First-principles data

fergusonite dysprosium niobate, 300 K / r²SCAN / lattice thermal conductivity 5.0 W/(m K) / isotopically pure lattice thermal conductivity 5.0 W/(m K) / lattice thermal conductivity in 100 nm grains 3.7 W/(m K) / lattice thermal diffusivity 1.9 mm²/s / isochoric heat capacity 2.57 MJ/(m³ K) / heat capacity weighted anharmonic linewidth percent of frequency 2.4
HfCu₄S₄ (space group I4̄2m), negative charge carriers (e⁻) / HSE06+SOC / Seebeck coefficient at 600 K (doping 1e+18 per cm³) -608 μV/K / Seebeck coefficient at 600 K (doping 1e+19 per cm³) -411 μV/K / Seebeck coefficient at 600 K (doping 1e+20 per cm³) -222 μV/K / Seebeck coefficient at 600 K (doping 1e+21 per cm³) -86 μV/K
FeTaO₄ (iron(III) tantalate) (space group Pbcn) / r²SCAN+U (remark: without LO-TO splitting) / highest zone-center phonon 873 cm⁻¹
Mn₂Sr₂O₄Se (space group Pnma) / r²SCAN and HSE06 / electronic permittivity 4.39 / ionic permittivity 8.02 / refractive index 2.09 / birefringence 0.211 / reflectance below the gap 0.125 / electronic polarisability 19.4 Å³ per formula unit
InAuYb (space group P6̄2m) / r²SCAN / vibrational free energy (50 K) 15 meV/atom / vibrational free energy (100 K) 6 meV/atom / vibrational free energy (200 K) -27 meV/atom / vibrational free energy (298 K) -71 meV/atom / vibrational free energy (600 K) -253 meV/atom / vibrational free energy (1000 K) -554 meV/atom
Cs₃P₆N₁₁ (space group P4₁32), 600 K / r²SCAN / frequency below which heat is carried (50%) 68 cm-1 / frequency below which heat is carried (90%) 654 cm-1
B2 ZnRh / r²SCAN / strongest Raman line efficiency 0 ×10⁻⁹ per cm per sr / total Raman efficiency 0 ×10⁻⁹ per cm per sr
Sn₄SrSe₈ (space group R3̄m), 300 K / r²SCAN+rVV10 / frequency below which heat is carried (50%) 30 cm-1 / frequency below which heat is carried (90%) 103 cm-1
SrGeSe2 (space group Pmc21), holes / r²SCAN+SOC (remark: The undoped crystal's own electrons and holes change the coefficient by 10 μV/K or more up to 10¹⁸ per cm³ at 900 K, and the second set's often at heavier doping and lower temperature too. Those values hang on the gap, and on giving electrons and holes the same relaxation time. r2SCAN usually makes a gap too narrow. HSE06 gives these bands a gap of 1.07 eV) / highest power factor over relaxation time (with a coefficient of at least 100 microvolt per K, 300 K) 9.9 ×10¹⁰ W/(m K² s)
LaSF (space group P4/nmm) / r²SCAN+SOC / undoped Seebeck coefficient (a, 900 K) -657 μV/K / undoped Seebeck coefficient (c, 900 K) -222 μV/K
Pt₂KS₃ (space group R3̄m), 600 K / r²SCAN / lattice thermal conductivity within one 100 nm grain (a) 1.8 W/(m K) / lattice thermal conductivity within one 100 nm grain (b) 1.8 W/(m K) / lattice thermal conductivity within one 100 nm grain (c) 0.28 W/(m K)
Cd4ZnO5 (space group I4) / r²SCAN / largest shear thickness coupling k2 10.0 % / largest clamped film e31f 1.53 C/m² / largest harvesting figure 9.0 GPa
Dion–Jacobson Nb₂BiCsO₇, 300 K / r²SCAN / median speed (heat carriers along the worst direction) 1.8 km/s / median lifetime (heat carriers along the worst direction) 19 ps
Y₂TeO₆ (space group P2₁2₁2₁), hole-type charge carriers / HSE06+SOC (remark: The holes are so heavy that they may hop rather than move in bands, which the calculation assumes) / highest power factor over relaxation time (300 K) 5.9 ×10¹⁰ W/(m K² s) / highest power factor over relaxation time (600 K) 5.6 ×10¹⁰ W/(m K² s) / highest power factor over relaxation time (900 K) 5.1 ×10¹⁰ W/(m K² s)
BaY2PtO5 (space group P4/mbm), at 300 K / r²SCAN / lattice thermal conductivity (a) 2.9 W/(m K) / lattice thermal conductivity (b) 2.9 W/(m K) / lattice thermal conductivity (c) 3.9 W/(m K)
ReCs₃O₅ (space group Cmcm), hole-type charge carriers / r²SCAN+SOC (remark: The holes are so heavy that they may hop rather than move in bands, which the calculation assumes) / Seebeck coefficient at 600 K (doping 1e+18 per cm³) 830 μV/K / Seebeck coefficient at 600 K (doping 1e+19 per cm³) 631 μV/K / Seebeck coefficient at 600 K (doping 1e+20 per cm³) 432 μV/K / Seebeck coefficient at 600 K (doping 1e+21 per cm³) 230 μV/K
ZnEu₂BaO₅ (space group Pnma), 300 K / r²SCAN / cubic forces at classical thermal displacements percent of harmonic 16 / four phonon percent of heat carrying phonons scattering 13 / tunnelling percent of conductivity 22
double perovskite UMnSr₂O₆, 600 K / r²SCAN+U / lattice thermal conductivity 1.8 W/(m K) / isotopically pure lattice thermal conductivity 1.8 W/(m K) / lattice thermal conductivity in 100 nm grains 1.6 W/(m K) / lattice thermal diffusivity 0.64 mm²/s / isochoric heat capacity 2.77 MJ/(m³ K) / heat capacity weighted anharmonic linewidth percent of frequency 7.7
Al5As3Se3 (space group Pmm2), at 600 K / r²SCAN / cubic forces at classical thermal displacements percent of harmonic 23 / four phonon percent of heat carrying phonons scattering 22 / tunnelling percent of conductivity 2
CdSeO₃ (cadmium selenite) (space group Pnma), 300 K / r²SCAN / median free path (heat carriers) 16 nm / median speed (heat carriers) 2.1 km/s / median lifetime (heat carriers) 7.5 ps
ZnSnF₆ (zinc hexafluorostannate) (space group R3̄), negative charge carriers (e⁻) / HSE06+SOC / Seebeck coefficient at 600 K (doping 1e+18 per cm³) -504 μV/K / Seebeck coefficient at 600 K (doping 1e+19 per cm³) -308 μV/K / Seebeck coefficient at 600 K (doping 1e+20 per cm³) -131 μV/K
ZrPdSn (space group F-43m), at 600 K / r²SCAN / lattice thermal conductivity 7.3 W/(m K) / isotopically pure lattice thermal conductivity 7.6 W/(m K) / lattice thermal conductivity in 100 nm grains 5.0 W/(m K) / lattice thermal diffusivity 3.8 mm²/s / isochoric heat capacity 1.91 MJ/(m³ K) / heat capacity weighted anharmonic linewidth percent of frequency 0.90
ZrMgTeO₆ (space group P3̄1c), 600 K / r²SCAN / lattice thermal conductivity 2.3 W/(m K) / isotopically pure lattice thermal conductivity 2.3 W/(m K) / lattice thermal conductivity in 100 nm grains 2.0 W/(m K) / lattice thermal diffusivity 0.72 mm²/s / isochoric heat capacity 3.17 MJ/(m³ K) / heat capacity weighted anharmonic linewidth percent of frequency 5.5
AgCe₃GeS₇ (space group P6₃), 300 K / r²SCAN / lattice thermal conductivity (a) 1.4 W/(m K) / lattice thermal conductivity (b) 1.4 W/(m K) / lattice thermal conductivity (c) 2.8 W/(m K)
IrCa₃O₆ (space group P2₁/c) / r²SCAN / magnetic moment 0.00 μB per atom
Ca₂GeB₂O₇ (space group P4̄2₁m) / r²SCAN / rms displacement at 298 K (O, c) 0.070 Å / rms displacement at 298 K (O, perpendicular to c) 0.075 Å
Zn₅TeSe₄ (space group R3m), hole-type charge carriers / HSE06+SOC / highest power factor over relaxation time (300 K) 3.2 ×10¹⁰ W/(m K² s) / highest power factor over relaxation time (600 K) 5.5 ×10¹⁰ W/(m K² s) / highest power factor over relaxation time (900 K) 7.6 ×10¹⁰ W/(m K² s)
Mg₁₁Ba₆F₃₄ (space group P1̄), 600 K / r²SCAN / median free path (heat carriers) 9.7 nm / median speed (heat carriers) 2.6 km/s / median lifetime (heat carriers) 3.2 ps
monoclinic magnesium nickel hydride / r²SCAN / rms displacement along one axis at 298 K (Mg) 0.106 Å / rms displacement along one axis at 298 K (Ni) 0.082 Å / rms displacement along one axis at 298 K (H) 0.171 Å
RhSi₃P₂ (space group P1) / r²SCAN (remark: signs depend on the cell's orientation) / piezoelectric stress coefficient (e11) -0.09 C/m² / piezoelectric stress coefficient (e12) -0.05 C/m² / piezoelectric stress coefficient (e13) -0.02 C/m² / piezoelectric stress coefficient (e14) 0.02 C/m² / piezoelectric stress coefficient (e15) -0.02 C/m² / piezoelectric stress coefficient (e16) -0.02 C/m²
GeVO₅P (space group P1̄) / r²SCAN+U and HSE06 / electronic permittivity 3.67 / ionic permittivity 8.60 / refractive index 1.91 / birefringence 0.088 / reflectance below the gap 0.098 / electronic polarisability 11.2 Å³ per formula unit
Zn₂YLaGe₂ (space group P6₃/mmc) / r²SCAN / plasma energy 2.3 eV / root mean square Fermi speed 0.51 ×10⁶ m/s / coupling weighted logarithmic mean phonon energy 15 meV / coupling weighted root mean square phonon energy 17 meV / lambda times mean square phonon energy 46 meV² / phonon energy below which half of lambda lies 16 meV